PET-MAD-S 1.6 (machine-learned potential) predicts that HfTaW<sub>2</sub>Si<sub>4</sub>C<sub>8</sub> in Cm, monoclinic has an energy of formation of 0.0 eV per atom.
r2SCAN gives Fe3Ni8 in C2/m an energy of formation of -0.1 eV per atom.
MS1 predicts that Nb<sub>2</sub>ZnAl<sub>3</sub> in P6<sub>3</sub>/mmc, hexagonal (remark: doubtful: it includes the strain energy of another functional's geometry) has an energy of formation of -0.4 eV per atom.
vdW-DF2 predicts that Ti4Pt5Zn in P4/mmm (remark: doubtful: it includes the strain energy of another functional's geometry) has an energy of formation of -0.7 eV per atom.
PET-OMat-S (machine-learned potential) predicts that ZrRuFeSn in P-43m, cubic has an energy of formation of -0.4 eV per atom.
PBEsol gives Ra<sub>2</sub>Sn in Fm-3m, cubic an energy of formation of -0.4 eV per atom.
revTPSS predicts that KAuTe2 in P4/mbm (remark: doubtful: it includes the strain energy of another functional's geometry) has an energy of formation of -0.5 eV per atom.
r2SCAN+rVV10 gives ordered W<sub>0.4</sub>Mo<sub>0.6</sub>Se<sub>2</sub> in Cm, monoclinic (remark: doubtful: it includes the strain energy of another functional's geometry) an energy of formation of -0.7 eV per atom.
PBEsol predicts that La₂SeSO₂ in Cmc2₁, no. 36 has an energy of formation of -2.7 eV per atom.
HSE06 gives TaCrMo4C4 in P2/m (remark: doubtful) an energy of formation of -0.1 eV per atom.
HSE06 predicts that BaSr2CaMg4Co4Ga8 in I4/mmm (remark: doubtful: it includes the strain energy of another functional's geometry) has an energy of formation of -0.2 eV per atom.
HSE06 gives Zn4AsP7 in P1 (remark: doubtful: it includes the strain energy of another functional's geometry) an energy of formation of -0.3 eV per atom.
r2SCAN predicts that Ca<sub>4</sub>Fe<sub>4</sub>P<sub>4</sub>CN<sub>3</sub> in I4mm, tetragonal has an energy of formation of -0.8 eV per atom.
SevenNet-0 (machine-learned potential) gives MgCu<sub>3</sub>O<sub>4</sub> in Cmmm, orthorhombic (remark: doubtful: the cell's symmetry or starting geometry may have kept it from a lower structure) an energy of formation of -1.0 eV per atom.
PBEsol predicts that Cs2K2Ta3BiO12 in Fmmm has an energy of formation of -2.3 eV per atom.
LDA predicts that AlNbO<sub>4</sub> in C2/c, monoclinic (remark: doubtful: it includes the strain energy of another functional's geometry) has an energy of formation of -3.2 eV per atom.
BEEF-vdW gives LiMnIrO<sub>6</sub> in P312, trigonal (remark: doubtful: it includes the strain energy of another functional's geometry) an energy of formation of -1.1 eV per atom.
N12 predicts that Hf3PtSe8 in C2/m (remark: doubtful: it includes the strain energy of another functional's geometry) has an energy of formation of -1.0 eV per atom.
r2SCAN+D3(BJ) predicts that CdHg5O6 in P-1 has an energy of formation of -0.5 eV per atom.
vdW-DF2 predicts that ordered Sr<sub>1.5</sub>Ca<sub>0.5</sub>Pd<sub>2</sub>CuGe<sub>3</sub> in Cm, monoclinic (remark: doubtful: it includes the strain energy of another functional's geometry) has an energy of formation of -0.5 eV per atom.
HSE06 gives ordered CdTe<sub>0.25</sub>Se<sub>0.5</sub>S<sub>0.25</sub> in Cm, monoclinic an energy of formation of -0.7 eV per atom.
optB88-vdW gives Pd<sub>2</sub>Ge<sub>3</sub> in Pnma, orthorhombic (remark: doubtful: it includes the strain energy of another functional's geometry) an energy of formation of -0.2 eV per atom.
OFR2 gives ordered CaMg<sub>1.5</sub>Zn<sub>0.5</sub> in P6<sub>3</sub>/mmc, hexagonal (remark: doubtful: it includes the strain energy of another functional's geometry) an energy of formation of -0.1 eV per atom.
r2SCAN+SOC predicts that Ti<sub>3</sub>SnC in P4/mbm, tetragonal has an energy of formation of -0.7 eV per atom.
rVV10 predicts that Nb<sub>2</sub>WSe<sub>6</sub> in C2/m, monoclinic has an energy of formation of -0.6 eV per atom.
r2SCAN gives Hf2Nb2CN2 in Imm2 an energy of formation of -1.2 eV per atom.
rev-vdW-DF2 gives SrPtGa<sub>3</sub> in Cmcm, orthorhombic (remark: doubtful: it includes the strain energy of another functional's geometry) an energy of formation of -0.7 eV per atom.
LDA predicts that TiPdNiSn in F-43m, cubic (remark: doubtful: it includes the strain energy of another functional's geometry) has an energy of formation of -0.5 eV per atom.
r2SCAN gives InNbO<sub>4</sub> in C2, monoclinic an energy of formation of -2.5 eV per atom.
r2SCAN gives Ca<sub>4</sub>Mg<sub>3</sub>CoS<sub>8</sub> in Fmm2, orthorhombic an energy of formation of -1.7 eV per atom.
PBEsol predicts that YSc2Ag3S6 in P31m has an energy of formation of -1.3 eV per atom.
PET-OMAD-S (machine-learned potential) predicts that Rh<sub>4</sub>Cu<sub>2</sub>Ag<sub>3</sub> in Immm, orthorhombic has an energy of formation of 0.2 eV per atom.